Within PBEsol ΔSCF on r2SCAN+rVV10 geometries, an N atom (in C4H12NSi; bonded to 2 C and Si, and to Hf of the surface) of the adsorbed product of the step O-H* + SiH2(NEt2)2 → O-SiH2(NEt2)* + HNEt2 on hydroxylated m-HfO2(-111) with 2.3 terminal OH, 2.3 bridging OH and 2.3 H2O per nm² (surface concentration Γ = 0.76 nm⁻²) (remark: not checked against measurements; the product may have lower forms) is found to have a core-level N 1s binding-energy shift relative to N bonded to 2 C and Si in gaseous SiH2(NEt2)2 of -0.07 eV.